{"formula": "SnCdSiGeO7", "sg": "P1", "case": "-2.4% uniaxial strain along [010]", "xc": "mBJ", "me* [mₑ]": 0.40}
{"formula": "ordered Sn0.25Ge0.75Te", "sg": "Cmmm", "xc": "DFT-PBE", "a-axis length [angstrom]": 8.633, "lattice parameter b [angstrom]": 12.20, "length of lattice vector c [angstrom]": 4.305, "crystallographic density Dx [g/cm³]": 6.205, "average nearest-neighbour interatomic distance [angstrom]": 3.013}
{"formula": "SnMgTe2", "sg": "P4/mmm", "xc": "DFT-PBEsol", "bulk modulus B [GPa]": 50}
{"formula": "GeSi5C6", "sg": "P3m1", "case": "+3% uniaxial strain along [11-20]", "xc": "GLLB-SC", "calculated direct band gap [eV]": 4.089}